C₂H₇NO₃S (space group P2₁/c) was studied in r²SCAN+rVV10, where its unsigned quadrupole coupling constant (QCC) of S equals 2.48 MHz and its highest pure quadrupole resonance frequency of sulfur equals 1.33 MHz.

Within DFT (r2SCAN), Sr₂CaNi₇B₂ (space group R3̄m) is found to have an unsigned quadrupole coupling constant (QCC) of Ca of 5.87 MHz, a highest pure quadrupole resonance frequency of calcium of 1.26 MHz, a Vzz at the B nucleus of -0.36 ×10²¹ V/m², an asymmetry parameter of the electric field gradient at B of 0.00, an unsigned quadrupole coupling constant (QCC) of B of 0.354 MHz and a highest pure quadrupole resonance frequency of boron of 0.177 MHz.

Within DFT (r2SCAN), ordered RuGe₀.₅Si₀.₅ (space group P4/mmm) is found to have an unsigned quadrupole coupling constant (QCC) of Ge of 1.91 MHz, a highest pure quadrupole resonance frequency of germanium of 0.318 MHz, a Vzz at the Si nucleus of 0.16 ×10²¹ V/m² and an asymmetry parameter of the electric field gradient at Si of 0.00.

Within DFT (r2SCAN), SrLaAgZn (space group P4mm) is found to have an unsigned quadrupole coupling constant (QCC) of Zn of 1.11 MHz and a highest pure quadrupole resonance frequency of zinc of 0.332 MHz.

NaCaBiBr₆ (space group P3̄1c) was studied in r²SCAN+rVV10, where its unsigned quadrupole coupling constant (QCC) of Ca equals 0.286 MHz, its highest pure quadrupole resonance frequency of calcium equals 0.061 MHz, its Vzz at the Bi nucleus equals 1.30 ×10²¹ V/m², its asymmetry parameter of the electric field gradient at Bi equals 0.00, its unsigned quadrupole coupling constant (QCC) of Bi equals 13.2 MHz and its highest pure quadrupole resonance frequency of bismuth equals 2.21 MHz.

MgMn₆Si₆ (space group P6/mmm) was studied in DFT (r2SCAN), where its unsigned quadrupole coupling constant (QCC) of Mn equals 53.3 MHz and its highest pure quadrupole resonance frequency of manganese equals 15.0 MHz.

CuHfTiS4 (space group Imma) was studied in DFT (r2SCAN), where its unsigned quadrupole coupling constant (QCC) of Hf equals 271 MHz, its highest pure quadrupole resonance frequency of hafnium equals 55.2 MHz, its Vzz at the Ti nucleus equals -2.04 ×10²¹ V/m², its asymmetry parameter of the electric field gradient at Ti equals 0.73, its unsigned quadrupole coupling constant (QCC) of Ti equals 12.2 MHz and its highest pure quadrupole resonance frequency of titanium equals 2.46 MHz.

KCuTiSeS₂ (space group P2₁/m) was studied in DFT (r2SCAN), where its unsigned quadrupole coupling constant (QCC) of Cu equals 4.47 MHz, its highest pure quadrupole resonance frequency of copper equals 2.26 MHz, its Vzz at the Ti nucleus equals -2.41 ×10²¹ V/m², its asymmetry parameter of the electric field gradient at Ti equals 0.54, its unsigned quadrupole coupling constant (QCC) of Ti equals 14.4 MHz and its highest pure quadrupole resonance frequency of titanium equals 2.99 MHz.